We ran SevenNet-0 (machine-learned potential) on Mg2Sc2Li in I4/mmm (+3% biaxial strain in the (100) plane) and found that its energy relative to the unstrained cell is 4.125 meV/atom and its mean in-plane stress, positive in tension is 1.049 GPa. We ran PET-OMat-S+D3(BJ) (machine-learned potential) on BrNTi in R-3m (under biaxial strain of +0.75% in the (0001) plane) and found that its energy relative to the unstrained cell is 1.148 meV/atom and its mean in-plane stress, positive in tension is 1.500 GPa. When Al5As4In2Sb3 in R3m (-0.75% strain applied along the [0001] axis) is calculated with SOGGA, the energy relative to the unstrained cell is 0.466 meV/atom and the uniaxial stress, positive in tension is -0.731 GPa. When CaO6Pb2Ti in P4mm (under biaxial strain of -0.75% in the (001) plane) is calculated with PET-OMat-S (machine-learned potential), the energy relative to the unstrained cell is 0.784 meV/atom and the mean in-plane stress, positive in tension is -1.123 GPa. We ran rigid-ion Morse (force field) on K2NiF4-type Ba2O4Sn (shear strain of +1.5% between the [110] and [001] directions) and found that its energy relative to the unstrained cell is 0.351 meV/atom and its shear stress is 0.458 GPa. We ran PBEsol on ordered Sn0.5Ge0.5Si2N4 in Pm (+0.5% strain applied along the [100] axis) and found that its energy relative to the unstrained cell is 0.148 meV/atom and its uniaxial stress, positive in tension is 0.935 GPa. When Al3Ni in Pmmm (under biaxial strain of -0.8% in the (010) plane) is calculated with EAM (force field), the energy relative to the unstrained cell is 0.598 meV/atom and the mean in-plane stress, positive in tension is -0.916 GPa. We ran MACE-MPA-0 (machine-learned potential) on LaCe2Sn3Bi6 in C2/m (+3% uniaxial strain along [010], other dimensions held) and found that its energy relative to the unstrained cell is 4.081 meV/atom and its uniaxial stress, positive in tension is 1.382 GPa. When blue gold (AuIn2) (shear strain of +5.4% between the [001] and [110] directions) is calculated with HSE06 (remark: doubtful), the energy relative to the unstrained cell is 2.998 meV/atom. When Mn2NiPdAl4 in Pmmm (+4.5% biaxial strain in the (001) plane) is calculated with MACE-MPA-0 (machine-learned potential), the energy relative to the unstrained cell is 27.16 meV/atom and the mean in-plane stress, positive in tension is 7.118 GPa. We ran r2SCAN on 3R-AgInO2 (-3% biaxial strain parallel to (11-20), zero out-of-plane strain) and found that its energy relative to the unstrained cell is 31.77 meV/atom and its mean in-plane stress, positive in tension is -11.96 GPa. We ran r2SCAN on ordered Cd0.8Zn0.2S0.2Te0.2Se0.6 in C2 (+1.6% strain applied along the [010] axis) and found that its energy relative to the unstrained cell is 0.641 meV/atom and its uniaxial stress, positive in tension is 0.516 GPa. When ordered Ga1.5Al0.5NAs in Pm (under biaxial strain of +1% in the (001) plane) is calculated with PET-OMat-S (machine-learned potential), the energy relative to the unstrained cell is 1.733 meV/atom and the mean in-plane stress, positive in tension is 1.660 GPa. When F6MgZr in P4/mmm (under biaxial strain of +0.8% in the (001) plane) is calculated with LDA, the energy relative to the unstrained cell is 1.819 meV/atom and the mean in-plane stress, positive in tension is 2.187 GPa. When AgF5Mg2 in Cmcm (+2% biaxial strain parallel to (001), zero out-of-plane strain) is calculated with r2SCAN, the energy relative to the unstrained cell is 5.413 meV/atom and the mean in-plane stress, positive in tension is 3.350 GPa. When Nb5Te2 in I4/mmm (under biaxial strain of +1% in the (001) plane) is calculated with rev-vdW-DF2 (remark: doubtful), the energy relative to the unstrained cell is 2.634 meV/atom. When hexagonal Mg2Ni (shear strain of +2.25% between the [11-20] and [1-100] directions) is calculated with EAM (force field), the energy relative to the unstrained cell is 0.528 meV/atom and the shear stress is 0.394 GPa. We ran HSE06 on CuIr3Si4Zr2 in P-4m2 (under biaxial strain of +3% in the (001) plane) (remark: doubtful) and found that its energy relative to the unstrained cell is 12.77 meV/atom. When B2 IrAl in Pm-3m (+3% uniaxial strain along [110], other dimensions held) is calculated with PBEsol, the energy relative to the unstrained cell is 14.55 meV/atom and the uniaxial stress, positive in tension is 11.16 GPa. We ran SevenNet-l3i5 (machine-learned potential) on AgAlCu5Rh in Pmm2 (shear strain of +3.38% between the [010] and [001] directions) and found that its energy relative to the unstrained cell is 2.014 meV/atom and its shear stress is 1.439 GPa. When Ni7Pd5Sc2Ti2 in I-42m (+3% biaxial strain parallel to (001), zero out-of-plane strain) is calculated with MACE-MPA-0 (machine-learned potential), the energy relative to the unstrained cell is 25.64 meV/atom and the mean in-plane stress, positive in tension is 9.280 GPa. When Pd5ZnBi in P4/mmm (+3% biaxial strain in the (001) plane) is calculated with PET-MAD-S 1.6 (machine-learned potential), the energy relative to the unstrained cell is 7.095 meV/atom and the mean in-plane stress, positive in tension is 2.023 GPa. We ran PET-OMAD-S (machine-learned potential) on Cu2InGa4 in C2/m (+3% biaxial strain in the (100) plane, other dimensions held) and found that its energy relative to the unstrained cell is 12.67 meV/atom and its mean in-plane stress, positive in tension is 3.688 GPa. When GaLaN2 in P3_121 (-3.6% strain applied along the [0001] axis) is calculated with r2SCAN, the energy relative to the unstrained cell is 11.47 meV/atom and the uniaxial stress, positive in tension is -6.692 GPa.